Calculated properties

| compound | case | functional | remark | result |
|---|---|---|---|---|
| near-interface Si dangling bond (3 × N back bonds) with OH added, Si3N4 on polar Al0.25Ga0.75N faces | interface 2, Al0.25Ga0.75N (000-1) (N face)/amorphous Si3N4, d = 1.0 Å into the Si3N4 | r2SCAN | one site in one model; shallow levels aren't counted; a lower structure may be missing | thermodynamically stable charge state for all Fermi levels in the Al0.25Ga0.75N gap 0.00 e |
| non-crystalline In–Ga–Zn oxide with [In]:[Ga]:[Zn] = 3:1:2 | Zn atom (bonded to 4 O; 3.25 Å from the defect) at an O vacancy holding one H (charge +1; as H on metal; the missing O was bonded to 1 In and 2 Zn; nearest metals Zn at 1.9 Å, Zn at 2.0 Å, In at 2.1 Å, In at 3.3 Å and Ga at 3.4 Å) | r2SCAN | not checked against measurements; a learned potential made the glass; without the cell's charged background, about 0.2 eV higher per unit of positive charge; with the core hole its sign may differ | initial-state ΔBE(Zn 1s) vs. the Zn mean in the defect-free film 0.10 eV; initial-state Zn 1s core-level binding energy shift relative to the same atom in the defect-free structure 0.06 eV |